Computed values

crystal	symmetry	case	functional	remark	result
unsupported 6-cation-layer ZrO<sub>2</sub> (001) slab cleaved from the tetragonal P42/nmc phase	-	top and bottom surfaces each with 2 HCl added per 26 Å², Miller indices of the 3.6 × 3.6 × 5.2 Å cell	PBEsol on r2SCAN+rVV10 geometries	not checked against measurements	surface energy (mean of both faces, relative to the crystal and free HCl at 0 K) -0.20 J/m²; energy relative to the bulk monoclinic (P21/c) phase and free HCl at 0 K 24.9 meV per cation; energy of the crystal that it was cut from relative to the bulk monoclinic (P21/c) phase 78.7 meV per cation; energy change from the bare film (per HCl taken up, negative if favorable) -1.253 eV
a free-standing (100) film of 6 cation layers cut from antipolar orthorhombic (Pbca) Hf0.5Zr0.5O2	-	indexed on a 10.0 × 5.2 × 5.1 Å cell, Hf and Zr in alternate planes, at -1.5% biaxial strain, bare	r2SCAN+rVV10	not checked against measurements	surface energy (mean of both faces, relative to the equally strained crystal) 2.33 J/m²; energy relative to the bulk monoclinic (P21/c) phase without strain 665.7 meV per cation; energy of the equally strained crystal that it was cut from relative to the bulk monoclinic (P21/c) phase without strain 42.5 meV per cation; magnitude of the difference between its faces' vacuum levels 0.33 eV
unsupported ultrathin film of rutile-phase SnO<sub>2</sub> (P42/mnm) consisting of 6 cation planes parallel to (100)	-	2×1 supercell, 1 NH<sub>3</sub> adsorbed on each surface per 30 Å² cell	one-shot HSE06 on r2SCAN+rVV10 orbitals and geometries	not checked against measurements	surface energy (mean of both faces, relative to the crystal and free NH3 at 0 K) 0.55 J/m²; energy relative to the bulk rutile (P42/mnm) phase and free NH3 at 0 K 172.4 meV per cation; energy change from the bare film (per NH3 taken up, negative if favorable) -1.514 eV
polar o-phase (Pca21) HfO<sub>2</sub> (011) film with 8 layers of metal ions and vacuum on both sides	-	c as the polar axis, uptake of 1 H<sub>2</sub>O per surface plus transfer of 1 H⁺ from the positive to the negative surface, cell area 37 Å²	r2SCAN+rVV10	not checked against measurements	surface energy (mean of both faces, relative to the crystal and free H2O at 0 K) 1.09 J/m²; energy relative to the bulk monoclinic (P21/c) phase and free H2O at 0 K 361.4 meV per cation; energy of the crystal that it was cut from relative to the bulk monoclinic (P21/c) phase 44.8 meV per cation
Pt<sub>2</sub>Si (diplatinum silicide)	I4/mmm, no. 139	(101) facet, outer planes as cut: Si/Pt/Pt/Si at depths of 0.0/0.8/2.5/3.3 Å, axes: 4.0 × 4.0 × 6.0 Å	rev-vdW-DF2	not checked against measurements	surface energy (at mid-range chemical potentials) 1.89 J/m²; surface energy (Si-poor limit) 2.30 J/m²; surface energy (Si-rich limit) 1.48 J/m²
Mo5Si3	I4/mcm	(110) surface, outer planes as cut: Mo2/Si/Mo2/Si2 at depths of 0.0/0.9/1.0/2.1 Å, axes: 9.7 × 9.7 × 4.9 Å	optB88-vdW//rev-vdW-DF2	not checked against measurements	surface energy (at mid-range chemical potentials) 3.14 J/m²
CuAl<sub>2</sub> (copper dialuminide)	I4/mcm, no. 140	(101) facet, outer planes as cut: Al/Cu/Al/Al at depths of 0.0/0.3/0.7/1.9 Å, axes: 6.0 × 6.0 × 4.9 Å	RPBE//rev-vdW-DF2	not checked against measurements	surface energy 1.01 J/m²
CoSi2	Fm-3m	(311) surface, outer planes as cut: Si/Si/Co/Si at depths of 0.0/0.8/1.2/1.6 Å	rev-vdW-DF2	not checked against measurements	surface energy (at mid-range chemical potentials) 1.90 J/m²; surface energy (Si-poor limit) 1.95 J/m²; surface energy (Si-rich limit) 1.84 J/m²
NiAl (nickel monoaluminide)	Pm-3m, no. 221	(100) facet, outer planes as cut: Ni/Al/Ni/Al at depths of 0.0/1.4/2.9/4.3 Å	r2SCAN+rVV10//rev-vdW-DF2	not checked against measurements	surface energy (at mid-range chemical potentials) 3.19 J/m²
Ni2Si	Pnma	(001) surface, outer planes as cut: Si/Ni/Ni/Si at depths of 0.0/0.6/1.3/1.9 Å, axes: 5.0 × 3.7 × 7.0 Å	optB88-vdW//rev-vdW-DF2	not checked against measurements	surface energy (at mid-range chemical potentials) 2.12 J/m²
VSi2	P6222	(10-10) surface, outer planes as cut: Si/Si2/V/Si2 at depths of 0.0/0.6/1.3/1.9 Å	RPBE//rev-vdW-DF2	not checked against measurements	surface energy (at mid-range chemical potentials) 2.06 J/m²
ZrSi2	Cmcm	(110) surface, outer planes as cut: Si/Si/Zr/Zr at depths of 0.0/0.7/1.2/2.0 Å, axes: 3.7 × 14.8 × 3.7 Å	rev-vdW-DF2	not checked against measurements	surface energy 2.39 J/m²
a free-standing (112) film of 6 cation layers cut from anatase (I41/amd) TiO2	-	bare	one-shot HSE06 on r2SCAN+rVV10 orbitals and geometries	not checked against measurements	surface energy (mean of both faces) 0.86 J/m²